Calculations on Cs2ThBr3Cl2I (No. 42) with DFT-PBEsol yield an average ε∞ of 3.208 and a polarization-averaged long-wavelength refractive index of 1.791.
With DFT-HSE06, we obtain for Cs2PtSSe (No. 44) a lattice parameter a of 3.762 Å, a lattice parameter b of 10.63 Å, a lattice parameter c of 7.741 Å, a density ρ of 6.136 g/cm³, a nearest-neighbor distance averaged over all atoms of 2.876 Å and an average distance from Se to its 2 nearest neighbors of 2.483 Å.
With r2SCAN+D3(BJ), we obtain for AlBP2 (No. 115) (uniaxial [110] strain of -1.5%, laterally clamped) a strain energy of 2.141 meV atom⁻¹ and a stress along the uniaxial loading direction (positive for tension) of -2.828 GPa.
Calculations on AgCuC2 (No. 12) with DFT (LDA) (remark: doubtful: it includes the strain energy of another functional's geometry) yield an E_form of 1.92 eV per atom.
With DFT (LDA), we obtain for LuO2 (No. 12) a cell volume per atom of 11.6 Å³ per atom.
With HISS, we obtain for BaCaSe2 (No. 194) a lowest zone-center optical phonon frequency (negative if imaginary) of 52.69 cm⁻¹.
With DD-r2SCANH, we obtain for NaK2I3 (No. 139) a calculated direct band gap of 6.304 eV.
Experimentally, unstrained MnPt3 (Cu3Au type, Pm-3m) has an ordered moment of 3.6 μB (for Mn, 77 K, atomically ordered). Calculations on L12 MnPt3 (Pm-3m) (-0.8% biaxial strain in the (110) plane) with PBEsol+SOC yield a near-Fermi-level density of states (DOS, window half-width ≈ 0.2 eV) of 0.856 states/eV per atom, a highest spin moment of any atom of 3.680 μB and a largest orbital moment magnitude on any atom of 0.020 μB.
With PBEsol+DMFT, we obtain for LiRhSSe (No. 160) a calculated band gap Eg of 1.06 eV.
With PET-OMat-S (machine-learned potential), we obtain for HfGaSb (P4/nmm) a maximum phonon frequency at Γ (simulation cell) of 174.8 cm⁻¹.
With DFT-HSE06, we obtain for nickel carbodiimide (NiCN2) (No. 166) (-4.5% (0001) biaxial strain) a calculated band gap Eg of 2.86 eV.
Calculations on CoSnSi (No. 216) with PET-OMAD-S (machine-learned potential) yield a modulus of rigidity (Hill average) of 45.90 GPa, an E_Hill of 123.9 GPa, a maximum phonon frequency at Γ (simulation cell) of 287.2 cm⁻¹, a CoSi2–CoSn2 mixing energy (Fm-3m endmembers as reference) of 162 meV atom⁻¹, a ν_VRH of 0.350 and a polycrystalline P-wave velocity of 5.252 km s⁻¹.